Calculated properties

[r2SCAN+rVV10] ScSbO3 (No. 148), temperature: 300: direction-averaged phonon thermal conductivity of the isotopically pure crystal at room temperature from the Boltzmann transport equation with r2SCAN = 15.20 W/(m·K), relative weight of four-phonon processes in the scattering of heat-conducting phonons at room temperature (r2SCAN Boltzmann transport) = 3.4 %, phonon mean free path at 50% cumulative lattice thermal conductivity at room temperature (BTE, r2SCAN) = 107.4 nm
[r²SCAN] PbZnO2 (Pbca), temperature: 300: direction-averaged phonon thermal conductivity of the isotopically pure crystal at room temperature from the Boltzmann transport equation with r2SCAN = 0.91 W/(m·K), relative weight of four-phonon processes in the scattering of heat-conducting phonons at room temperature (r2SCAN Boltzmann transport) = 26.3 %, phonon mean free path at 50% cumulative lattice thermal conductivity at room temperature (BTE, r2SCAN) = 13.8 nm
[r2SCAN+D4] TmOCl (R-3m), temperature: 300: direction-averaged phonon thermal conductivity of the isotopically pure crystal at room temperature from the Boltzmann transport equation with r2SCAN = 13.21 W/(m·K), relative weight of four-phonon processes in the scattering of heat-conducting phonons at room temperature (r2SCAN Boltzmann transport) = 4.0 %, phonon mean free path at 50% cumulative lattice thermal conductivity at room temperature (BTE, r2SCAN) = 43.4 nm
[r²SCAN] KNaLiP7 (No. 61), temperature: 300: direction-averaged phonon thermal conductivity of the isotopically pure crystal at room temperature from the Boltzmann transport equation with r2SCAN = 0.33 W/(m·K), relative weight of four-phonon processes in the scattering of heat-conducting phonons at room temperature (r2SCAN Boltzmann transport) = 28.0 %, phonon mean free path at 50% cumulative lattice thermal conductivity at room temperature (BTE, r2SCAN) = 3.5 nm